| Crystal | Space group | System | Functional | Theoretical minimum vertical band gap [eV] | expt. |
|---|---|---|---|---|---|
| RhSbSe4 | C2/m, no. 12 | 2D sheet, 3-layer | HSE06+D3 | 1.538 | - |
| Sc2InN3(0 1 0) surface | C2/c, no. 15 | 9.6 Å thick film | HISS | 1.927 | - |
| NbVO5(1 0 0) surface | P4/nmm, no. 129 | 16.9 Å thick film | HSEsol | 3.096 | - |
| Li2HgSiSe4 | I-42m | (100) surface, 8.6 Å film | hybrid DFT (HSE06) | 1.444 | - |
| NaLuSe2 | R-3m | (11-20) surface, 10.0 Å film | DFT (LDA) | 1.606 | - |
| Po2Bi2S | R-3m, no. 166 | - | HSEsol | 0.172 | - |
| NaIrS2 | P-3m1 | - | hybrid DFT (HSE06) | 2.417 | - |
| TlCu3S2(1 1 0) surface | C2/m, no. 12 | 10.9 Å thick film | DFT (r2SCAN) | 0.885 | - |
| PbSn2Te3(0 1 0) surface | Immm, no. 71 | 12.7 Å thick film | HISS+SOC | 0.618 | - |
| Na2TlPS4 | I-42m, no. 121 | - | SOGGA | 2.762 | - |
| Ba4GeBr4(1 1 0) surface | C2/m, no. 12 | 13.5 Å thick film | hybrid DFT (HSE06) | 1.055 | - |
| gallium arsenide(1 0 0) surface | P42/mnm, no. 136 | 6.9 Å thick film | DFT (r2SCAN) | 1.336 | bulk GaAs (sphalerite, F-43m): band gap = 1.42 eV (298 K) |